Computed values

According to harmonic transition-state theory on rev-vdW-DF2, the reaction Ir(hfac)(CO)2* → Ir(CF3C(O)CC(CF3)O)(CO)2* + H* on Ir(111) precovered with 23.0 B per nm² (1.61 nm² cell, hfac: hexafluoroacetylacetonate) (remark: this method missed its lab check on clean surfaces' barriers; the surface itself rearranges; the layer rearranges into a higher form than its reference, and a lower one may exist; the layer has a lower arrangement that the search missed; the search may have missed a lower arrangement of the layer; may be too fast, as any rise to the separated fragments isn't counted) has a log10(k_f/s⁻¹) at 200 °C of -6.2, a log10(k_f/s⁻¹) at 300 °C of -2.7 and a log10(k_f/s⁻¹) at 400 °C of -0.2.

According to harmonic transition-state theory on RPBE//rev-vdW-DF2, the reaction Sc(Me-amd)Cp2* → Sc(cyclo[CCHCHCHCH])(Me-amd)(Cp)* + H* on Al/Sc-terminated Al3Sc(111) precovered with 6.9 H per nm² (2.03 nm² cell, Me-amd: N,N'-dimethylacetamidinate) (remark: the surface itself rearranges; the search may have missed a lower arrangement of the layer; may be too fast, as any rise to the separated fragments isn't counted; the reactant is unbound in this method, so this means little) has a log10(k_f/s⁻¹) at 200 °C of -2.2, a log10(k_f/s⁻¹) at 300 °C of 0.3 and a log10(k_f/s⁻¹) at 400 °C of 2.1.

According to harmonic transition-state theory on RPBE//rev-vdW-DF2, the reaction CCCHCC* → CCHCC* + C* on Al/Cu-terminated θ-CuAl2(101) (remark: the saddle has no imaginary mode on a rigid slab; the barrier may be too low, as DFT didn't follow the whole path) has a log10(k_f/s⁻¹) at 200 °C of -4.9, a log10(k_f/s⁻¹) at 300 °C of -1.8 and a log10(k_f/s⁻¹) at 400 °C of 0.4.

According to harmonic transition-state theory on r²SCAN+rVV10//rev-vdW-DF2, the reaction Ni(CH2CHCH2)(Cp)* → Ni(CH2CHCH2)* + (Cp)* on Si-terminated NiSi2(111) precovered with 5.2 CH3 per nm² (surface cell area 1.15 nm²) (remark: the same calculation in rev-vdW-DF2 missed its lab check on clean surfaces' barriers; DFT didn't follow the whole path; may be too fast, as any rise to the separated fragments isn't counted) has a log10(k_f/s⁻¹) at 200 °C of 6.8, a log10(k_f/s⁻¹) at 300 °C of 8.1, a log10(k_f/s⁻¹) at 400 °C of 9.0 and a base-10 logarithm of the reaction probability per incident gas molecule at 300 °C, if not blocked by the layer of -3.6.

According to harmonic transition-state theory on RPBE//rev-vdW-DF2, the elementary step SiCl2F2* → SiCl2F* + F* on RuSi(110) (CsCl structure, Ru/Si termination) precovered with 12.3 F nm⁻² (surface cell area 0.97 nm²) (remark: the surface itself rearranges; the layer rearranges into a lower form than its reference; the layer has a lower arrangement that the search missed; counts from the reactant's rearranged layer; may include a further rebuilding of the surface; only an estimate, as no saddle converged; the reactant is unbound in this method, so this means little) has a log10(k_f/s⁻¹) at 200 °C of -26.2, a log10(k_f/s⁻¹) at 300 °C of -19.7 and a log10(k_f/s⁻¹) at 400 °C of -15.2.

At the harmonic transition-state theory on rev-vdW-DF2 level, the reaction CH3OH* → CH2OH* + H* on Ru(0001) precovered with 2.0 CH2CHCHCH2 per nm² (1.02 nm² cell) (remark: this method missed its lab check on clean surfaces' barriers) shows a log10(k_f/s⁻¹) at 200 °C of 6.1, a log10(k_f/s⁻¹) at 300 °C of 7.2, a log10(k_f/s⁻¹) at 400 °C of 7.9 and a common logarithm of the rate constant of the back reaction in s⁻¹ per site, at 300 °C and unit coverages of 5.1.

According to harmonic transition-state theory on r²SCAN+rVV10//rev-vdW-DF2, Al(CH3)3_ads + MoCl5_ads → Al(CH3)3Cl_ads + MoCl4_ads over Mo(111) (remark: the same calculation in rev-vdW-DF2 missed its lab check on barriers; only an estimate, as no saddle converged; further bonds break past the saddle) has a lg(k_f/s⁻¹) at 200 °C, site-normalised, unit coverages of 2.0, a lg(k_f/s⁻¹) at 300 °C, site-normalised, unit coverages of 4.3, a lg(k_f/s⁻¹) at 400 °C, site-normalised, unit coverages of 5.9 and a common logarithm of the rate constant of the back reaction in s⁻¹ per site, at 300 °C and unit coverages of 13.1.

At the harmonic transition-state theory on optB88-vdW//rev-vdW-DF2 level, surface reaction SiH3N(CH3)2* → N(CH3)2* + SiH3* over Si-terminated C54-phase TiSi2(111) pre-covered by 8.8 Br atoms per square nanometre (surface cell area 1.36 nm²) (remark: the same calculation in rev-vdW-DF2 missed its lab check on clean surfaces' barriers; the surface itself rearranges; an adsorbed state may be short-lived; it may split as it lands; the layer has a lower arrangement that the search missed; the layer rearranges into a higher form than its reference, and a lower one may exist; the search may have missed a lower arrangement of the layer; may include a further rebuilding of the surface; the layer is metastable; only an estimate, as no saddle converged; may be too fast, as any rise to the separated fragments isn't counted) shows a log10(k_f/s⁻¹) at 200 °C of -15.2, a log10(k_f/s⁻¹) at 300 °C of -10.9 and a log10(k_f/s⁻¹) at 400 °C of -7.8.

According to harmonic transition-state theory on r²SCAN+rVV10//rev-vdW-DF2, the reaction Pt(Cp)* + O* → Pt(cyclo[CCHCHCHCH])* + OH* on Pt(111) (remark: the same calculation in rev-vdW-DF2 missed its lab check on barriers) has a lg(k_f/s⁻¹) at 200 °C, site-normalised, unit coverages of 0.7, a lg(k_f/s⁻¹) at 300 °C, site-normalised, unit coverages of 2.6 and a lg(k_f/s⁻¹) at 400 °C, site-normalised, unit coverages of 4.0.

At the harmonic transition-state theory on rev-vdW-DF2 level, cyclo[CH(CH2CH3)CH2CH2CH2CH2]* → cyclo[C(CH2CH3)CH2CH2CH2CH2]* + H* on the Al-terminated (100) surface of NiAl (remark: this method missed its lab check on barriers; further bonds break past the saddle) shows a log10(k_f/s⁻¹) at 200 °C of 2.3, a log10(k_f/s⁻¹) at 300 °C of 4.0, a log10(k_f/s⁻¹) at 400 °C of 5.2, a common logarithm of the rate constant of the back reaction in s⁻¹ per site, at 300 °C and unit coverages of 0.7 and a log10 of the probability of reaction per surface impingement from the gas at 300 °C of -7.8.

According to harmonic transition-state theory on rev-vdW-DF2, the reaction Al(CH3)I* → Al(CH3)* + I* on Cu(111) (remark: this method missed its lab check on barriers; a bond is so stretched that an adsorbate may be little more than its pieces) has a log10(k_f/s⁻¹) at 200 °C of 11.6, a log10(k_f/s⁻¹) at 300 °C of 11.7 and a log10(k_f/s⁻¹) at 400 °C of 11.8.

At the harmonic transition-state theory on optB88-vdW//rev-vdW-DF2 level, the reaction CCCHC(O)CO* → CCCHC(C)O* + O* on Rh(100) (remark: the same calculation in rev-vdW-DF2 missed its lab check on barriers) shows a log10(k_f/s⁻¹) at 200 °C of 1.4, a log10(k_f/s⁻¹) at 300 °C of 3.4, a log10(k_f/s⁻¹) at 400 °C of 4.8 and a common logarithm of the rate constant of the back reaction in s⁻¹ per site, at 300 °C and unit coverages of 4.1.

At the harmonic transition-state theory on rev-vdW-DF2 level, the reaction AlH3(N(CH3)3)* → AlH2(N(CH3)3)* + H* on Al-terminated RuAl(100) precovered with 5.6 Cl per nm² (surface cell area 1.07 nm²) (remark: this method missed its lab check on clean surfaces' barriers; the search may have missed a lower arrangement of the layer; may be too fast, as any rise to the separated fragments isn't counted) shows a log10(k_f/s⁻¹) at 200 °C of 6.3, a log10(k_f/s⁻¹) at 300 °C of 7.4 and a log10(k_f/s⁻¹) at 400 °C of 8.2.

According to harmonic transition-state theory on rev-vdW-DF2, the reaction Mo((CH3)3CN)2(N(CH3)2)2* → Mo((CH3)3CN)2(N(CH3)2)* + N(CH3)2* on Si-terminated tetragonal MoSi2(112) precovered with 4.8 Cl per nm² (surface cell area 1.65 nm²) (remark: this method missed its lab check on clean surfaces' barriers; the surface itself rearranges; the layer rearranges into a higher form than its reference, and a lower one may exist; may be too fast, as any rise to the separated fragments isn't counted) has a log10(k_f/s⁻¹) at 200 °C of 0.6, a log10(k_f/s⁻¹) at 300 °C of 2.7 and a log10(k_f/s⁻¹) at 400 °C of 4.1.

At the harmonic transition-state theory on RPBE//rev-vdW-DF2 level, the elementary step IrCl(CO)3* → Ir(CO)3* + Cl* on the I-precovered (7.6 per nm²) Si-terminated IrSi(011) surface, axes b < a < c (surface cell area 1.57 nm²) (remark: the saddle has no imaginary mode on a rigid slab; the layer rearranges into a higher form than its reference, and a lower one may exist; may be too fast, as any rise to the separated fragments isn't counted; the reactant is unbound in this method, so this means little) shows a log10(k_f/s⁻¹) at 200 °C of -27.5, a log10(k_f/s⁻¹) at 300 °C of -20.9 and a log10(k_f/s⁻¹) at 400 °C of -16.3.

According to harmonic transition-state theory on r²SCAN+rVV10//rev-vdW-DF2, the reaction Ni(CH2CHCH2)(Cp)* → Ni(CH2CHCH)(Cp)* + H* on Ni/Si-terminated NiSi(111) precovered with 1.7 CH2CHCH2 per nm² (surface cell area 1.16 nm²) (remark: the same calculation in rev-vdW-DF2 missed its lab check on clean surfaces' barriers; may be too fast, as any rise to the separated fragments isn't counted) has a log10(k_f/s⁻¹) at 200 °C of 2.8, a log10(k_f/s⁻¹) at 300 °C of 4.7, a log10(k_f/s⁻¹) at 400 °C of 6.0 and a base-10 logarithm of the reaction probability per incident gas molecule at 300 °C, if not blocked by the layer of 0.0.

According to harmonic transition-state theory on RPBE//rev-vdW-DF2, the reaction Hf(CH3NCH2)(N(CH3)2)2(Cp)* → Hf(N(CH3)2)2(Cp)* + CH3NCH2* on Hf/N-terminated HfN(100) (remark: only an estimate, as no saddle converged) has a log10(k_f/s⁻¹) at 200 °C of -0.8, a log10(k_f/s⁻¹) at 300 °C of 1.4, a log10(k_f/s⁻¹) at 400 °C of 2.9 and a common logarithm of the rate constant of the back reaction in s⁻¹ per site, at 300 °C and unit coverages of -1.6.

At the harmonic transition-state theory on RPBE//rev-vdW-DF2 level, SiI4(ads) → SiI3(ads) + I(ads) on Ti5Si3(0001) with mixed Si/Ti termination (remark: the program warned about an electronic state; an earlier saddle may be higher; it probably has a faster way to split; no saddle, and the path may rise further) shows a log10(k_f/s⁻¹) at 200 °C of 12.3, a log10(k_f/s⁻¹) at 300 °C of 12.3, a log10(k_f/s⁻¹) at 400 °C of 12.3, a common logarithm of the rate constant of the back reaction in s⁻¹ per site, at 300 °C and unit coverages of -13.5 and a log10 of the probability of reaction per surface impingement from the gas at 300 °C of 0.0.

At the harmonic transition-state theory on RPBE//rev-vdW-DF2 level, dissociation of adsorbed SiCl4 into adsorbed SiCl3 and adsorbed Cl on Ni-terminated δ-Ni2Si(100), axes ordered b < a < c, at a CH2CHCH2 precoverage of 2.9 nm⁻² (surface cell area 1.05 nm²) (remark: the layer rearranges into a higher form than its reference, and a lower one may exist; may be too fast, as any rise to the separated fragments isn't counted; the reactant is unbound in this method, so this means little) shows a log10(k_f/s⁻¹) at 200 °C of -7.8, a log10(k_f/s⁻¹) at 300 °C of -4.4 and a log10(k_f/s⁻¹) at 400 °C of -2.0.

According to harmonic transition-state theory on rev-vdW-DF2, the reaction AlCl2F* → AlCl2* + F* on Al-terminated Ni2Al3(10-11) (remark: this method missed its lab check on barriers) has a log10(k_f/s⁻¹) at 200 °C of 7.0, a log10(k_f/s⁻¹) at 300 °C of 8.1, a log10(k_f/s⁻¹) at 400 °C of 8.9, a common logarithm of the rate constant of the back reaction in s⁻¹ per site, at 300 °C and unit coverages of 10.4 and a log10 of the probability of reaction per surface impingement from the gas at 300 °C of 0.0.

At the harmonic transition-state theory on r²SCAN+rVV10//rev-vdW-DF2 level, Si(CH3)2(CHCH2)* → Si(CH3)2* + CH2CH* on the Al/Cu-terminated η2-CuAl(001) surface, indexed with b < c < a (remark: the same calculation in rev-vdW-DF2 missed its lab check on barriers) shows a log10(k_f/s⁻¹) at 200 °C of -2.4, a log10(k_f/s⁻¹) at 300 °C of 0.7, a log10(k_f/s⁻¹) at 400 °C of 2.8 and a common logarithm of the rate constant of the back reaction in s⁻¹ per site, at 300 °C and unit coverages of 9.2.

At the harmonic transition-state theory on rev-vdW-DF2 level, the reaction CH2CC* → CHCC* + H* on Al-terminated D023-ZrAl3(110) (remark: this method missed its lab check on barriers) shows a log10(k_f/s⁻¹) at 200 °C of 1.0, a log10(k_f/s⁻¹) at 300 °C of 3.1 and a log10(k_f/s⁻¹) at 400 °C of 4.7.

According to harmonic transition-state theory on optB88-vdW//rev-vdW-DF2, the reaction Co(tmeda)Cl2* → CoCl2* + tmeda* on Co/Si-terminated CoSi2(110) (tmeda: tetramethylethylenediamine) (remark: the same calculation in rev-vdW-DF2 missed its lab check on barriers; the path may rise further; only an estimate, as no saddle converged) has a log10(k_f/s⁻¹) at 200 °C of 6.5, a log10(k_f/s⁻¹) at 300 °C of 7.8, a log10(k_f/s⁻¹) at 400 °C of 8.7, a common logarithm of the rate constant of the back reaction in s⁻¹ per site, at 300 °C and unit coverages of 4.4 and a log10 of the probability of reaction per surface impingement from the gas at 300 °C of 0.0.

At the harmonic transition-state theory on RPBE//rev-vdW-DF2 level, the reaction ZrBr* + H* → Zr* + HBr* on Si-terminated ZrSi2(021) (axes c < a < b) (remark: the path's real top is probably higher; probably too high; only an estimate, as no saddle converged) shows a lg(k_f/s⁻¹) at 200 °C, site-normalised, unit coverages of -15.4, a lg(k_f/s⁻¹) at 300 °C, site-normalised, unit coverages of -10.2 and a lg(k_f/s⁻¹) at 400 °C, site-normalised, unit coverages of -6.6.

At the harmonic transition-state theory on RPBE//rev-vdW-DF2 level, the reaction SiH2Br2* → SiHBr2* + H* on W(110) (remark: it probably has a faster way to split; the saddle is mainly another motion than the bond's breaking; further bonds break past the saddle) shows a log10(k_f/s⁻¹) at 200 °C of 10.5, a log10(k_f/s⁻¹) at 300 °C of 10.9, a log10(k_f/s⁻¹) at 400 °C of 11.2, a common logarithm of the rate constant of the back reaction in s⁻¹ per site, at 300 °C and unit coverages of 7.2 and a log10 of the probability of reaction per surface impingement from the gas at 300 °C of 0.0.

At the harmonic transition-state theory on r²SCAN+rVV10//rev-vdW-DF2 level, the formation of HfBr* and HBr* from HfBr2* and H* on the silicon-terminated HfSi(210) surface (indexed with b < c < a) (remark: the same calculation in rev-vdW-DF2 missed its lab check on barriers; the saddle is mainly another motion than the bond's breaking) shows a lg(k_f/s⁻¹) at 200 °C, site-normalised, unit coverages of -16.8, a lg(k_f/s⁻¹) at 300 °C, site-normalised, unit coverages of -11.4, a lg(k_f/s⁻¹) at 400 °C, site-normalised, unit coverages of -7.6 and a common logarithm of the rate constant of the back reaction in s⁻¹ per site, at 300 °C and unit coverages of 11.7.

At the harmonic transition-state theory on optB88-vdW//rev-vdW-DF2 level, dissociation of adsorbed SiHCl3 into SiHCl2* and Cl* on Si-terminated Mo3Si(110) bearing 3.0 CO per nm² (surface cell area 1.35 nm²) (remark: the same calculation in rev-vdW-DF2 missed its lab check on clean surfaces' barriers; DFT didn't follow the whole path) shows a log10(k_f/s⁻¹) at 200 °C of 10.7, a log10(k_f/s⁻¹) at 300 °C of 11.0, a log10(k_f/s⁻¹) at 400 °C of 11.1 and a common logarithm of the rate constant of the back reaction in s⁻¹ per site, at 300 °C and unit coverages of 4.6.